Simulation summary

In$_6$NPAs$_4$ (Pm), $\mathrm{Te_{As}}$ (site 2 of 4), site fraction 1/8 by r2SCAN -> length of lattice vector a 5.873 Å, lattice parameter b 4.204 Å, c 12.72 Å, avg. dopant–NN distance (4 neighbors) 2.892 Å, atomic volume change ΔΩ/Ω$_0$ 2.813 %
chalcostibite CuSbS2 (Pnma), Ru substituting for Sb, 1 in 8 by r2SCAN -> length of lattice vector a 6.080 Å, lattice parameter b 3.750 Å, c 14.16 Å, avg. dopant–NN distance (3 neighbors) 2.340 Å, atomic volume change ΔΩ/Ω$_0$ -3.856 %
FrICl2 (#166) by HSE06 -> length of lattice vector a 6.587 Å, c 12.53 Å, D$_{calc}$ 4.453 g/cm3, avg. NN distance r$_{NN}$ 2.836 Å, shortest nearest-neighbor distance 2.541 Å
Sn$_2$S$_3$Se (P3m1), $\mathrm{Sb_{Sn}}$ (next to 6 S), site fraction 1/8 by r2SCAN+D3(BJ) -> length of lattice vector a 3.711 Å, c 12.02 Å, avg. dopant–NN distance (6 neighbors) 2.637 Å, atomic volume change ΔΩ/Ω$_0$ 0.266 %
Zr$_3$Ga$_5$ (Cmcm) by r2SCAN -> length of lattice vector a 8.872 Å, lattice parameter b 7.105 Å, c 9.002 Å, D$_{calc}$ 7.283 g/cm3, avg. NN distance r$_{NN}$ 2.662 Å, shortest nearest-neighbor distance 2.579 Å
Pt$_5$Cu$_6$ (P1) by r2SCAN -> length of lattice vector a 4.574 Å, lattice parameter b 5.978 Å, c 6.022 Å
Hf6CoZn2 (P-62m), Nb substituting for Hf (13-fold site), 8.33% Nb by r2SCAN -> length of lattice vector a 7.732 Å, c 3.238 Å, avg. dopant–NN distance (13 neighbors) 3.058 Å, atomic volume change ΔΩ/Ω$_0$ -1.262 %
SnSi$_3$ (P-4m2), $\mathrm{Bi_{Sn}}$ (site 2 of 2), site fraction 1/6 by r2SCAN -> length of lattice vector a 4.041 Å, c 17.36 Å, avg. dopant–NN distance (4 neighbors) 2.694 Å, atomic volume change ΔΩ/Ω$_0$ 0.780 %